| Compound | Space group | Method | Magnetic moment per atom [μ_B/atom] |
|---|---|---|---|
| Cr2Ti3N5 | C2/m, no. 12 | PBEsol | 0.4 |